DFT results

We ran r2SCAN meta-GGA on the S_{O} defect in alpha-quartz SiO2 (charge 0, atom: Si with 3 O at 1.61 to 1.62 Å and 1 S at 2.08 Å, 2.1 Å from the defect) and found that its ground-state Bader charge of Si is 3.12 e and its change in Si Bader charge relative to the perfect crystal is -0.11 e.